Formula & System & Functional & Remark & O K-edge absorption onset at a cross section of 0.25 Mb [eV] & Intensity-weighted mean energy of the O K-edge absorption (528–548 eV) [eV] & 1st peak energy in O K-XANES (of 5 peaks) [eV] & hν at the 2nd of 5 O K-edge absorption maxima [eV] & O K-edge absorption peak energy (3rd of 5 peaks) [eV] & 4th peak energy in O K-XANES (of 5 peaks) [eV] \\
\hline
amorphous InGaZnO$_{4}$ quenched at 270 K/ps & O atom (neighbours Ga at 1.85 Å (which has 4 O), Ga at 1.96 Å (4 O), Zn at 2.00 Å (4 O); 2.29 Å from the defect) at an O vacancy (charge +2; the missing O was bonded to 1 In, 1 Ga and 1 Zn; nearest metals In at 1.9 Å, Zn at 2.0 Å, Ga at 2.5 Å, Ga at 3.1 Å and Ga at 3.3 Å), 1 eV broadening, energies calibrated against the measured ZnO peak & r2SCAN with a full core hole & such values missed their lab check; a learned potential made the glass & 532.37 & 538.59 & 534.5 & 536.8 & 541.9 & 544.6 \\